Simulation summary

formula  symmetry  system  functional  remark  result
calcium gallium silicide CaGa2Si2  P-3m1, no. 164  H(i) defect  DFT (r2SCAN)  -  change of the cell's net moment with one H atom added 0.00 μB
barium bismuth telluride BaBi4Te4  P-3m1, no. 164  H(i) defect  r2SCAN+rVV10  -  change of the cell's net moment with one H atom added 0.00 μB
titanium tantalum carbide TiTaC2  I41/amd, no. 141  H(i) defect  revTPSS  -  change of the cell's net moment with one H atom added 0.00 μB
HfZr2TaC2N2  Cmmm, no. 65  H(i) defect  DFT (r2SCAN)  -  change of the cell's net moment with one H atom added 0.00 μB
AgInTe2  I-42d  interstitial H  r2SCAN+rVV10  -  change of the cell's net moment with one H atom added 0.00 μB
Ir-Cu-Be compound IrCuBe2  Fm-3m, no. 225  H(i) defect  DFT (r2SCAN)  -  change of the cell's net moment with one H atom added 0.00 μB
ZrSi2-type TiGe2  -  H(i) defect  DFT (r2SCAN)  -  change of the cell's net moment with one H atom added 0.00 μB
ruthenium rhodium zinc silicide Ru3Rh2ZnSi4  C2/m, no. 12  H(i) defect  DFT (r2SCAN)  -  change of the cell's net moment with one H atom added 0.00 μB
sodium palladium germanide Na3Pd4Ge4  I-43m, no. 217  H(i) defect  DFT (r2SCAN)  -  change of the cell's net moment with one H atom added 0.00 μB
Fe-Ni-Rh compound FeNi2Rh3  Cmmm, no. 65  H(i) defect  DFT (r2SCAN)  -  change of the cell's net moment with one H atom added 0.07 μB; net moment lost on adding one H atom -0.07 μB
CaY4Sb4Te  I4/mmm, no. 139  H(i) defect  DFT (r2SCAN)  -  change of the cell's net moment with one H atom added 0.00 μB
TbSbTe  P4/nmm, no. 129  H(i) defect  r2SCAN+rVV10  4f moments left out  change of the cell's net moment with one H atom added 0.00 μB